Crystal & Symmetry & lab value & Theory & E$_{form}$ [eV per atom] \\
\hline
Zr$_5$InPb$_3$ & P6$_3$/mcm & - & r²SCAN & -0.41 \\
LiCrTc2O6 & R3 & - & r²SCAN & -1.93 \\
CdFeCl$_4$ & P$\bar{4}$2c & - & r2SCAN+U & -1.20 \\
HfCo$_3$ & P$\bar{4}$m2 & - & r²SCAN & -0.22 \\
K$_2$TlI & R$\bar{3}$m & - & HSE & -0.65 \\
Dion–Jacobson layered perovskite CsLaTa$_2$O$_7$ & - & - & HSE & -3.05 \\
Mn$_{15}$V$_2$O$_{20}$ & P$\bar{4}$ & - & r2SCAN+U & -2.04 \\
Mg3Cd5 & I4/mmm & - & r²SCAN & -0.06 \\
Y$_{12}$Ni$_2$Sn$_3$ & I4/mmm & - & r²SCAN & -0.42 \\
Y4P3 & R-3m & - & r2SCAN+rVV10 & -1.59 \\
CoGeS3 & P42/mcm & - & r²SCAN & -0.42 \\
FeO(OH) & P212121 & Fe2O3(H2O) (phase not stated): formation enthalpy = -1118.8 kJ/mol (298 K) & r2SCAN+U & -1.47 \\
potassium superoxide & Immm & KO2 (tetragonal, I4/mmm): formation enthalpy = -284.5 kJ/mol (298 K) & r2SCAN+rVV10 & -1.00 \\
Na$_7$Ni$_3$O$_{10}$ & C2/m & - & r2SCAN+U & -1.24 \\
Tl2Be3S4 & Ibam & - & r²SCAN & -0.89 \\
calcium hydroxide & Pmn2$_1$ & Ca(OH)2 (P-3m1): formation enthalpy = -986.59 kJ/mol (298 K) & r2SCAN+D3 & -2.02 \\
Ni$_6$Fe$_3$Ge$_3$O$_{16}$ & C2 & - & r²SCAN & -1.52 \\
NiNbO$_4$ & I4$_1$md & - & r²SCAN & -2.07 \\
Lu2Cu(SO4)2(TeO3)2 & P-1 & - & r²SCAN & -1.96 \\
BaLaAlO$_4$ & I4mm & - & r²SCAN & -3.33 \\
BaLu2O4 & P21/m & - & r²SCAN & -3.53 \\
Pb(SeO3)2 & P21/c & - & r²SCAN & -0.84 \\
Mg$_2$CrNbO$_6$ & R3 & - & r2SCAN+rVV10 & -2.87 \\
LaCu$_4$Mn$_3$O$_{12}$ & Im$\bar{3}$ & - & r²SCAN & -1.57 \\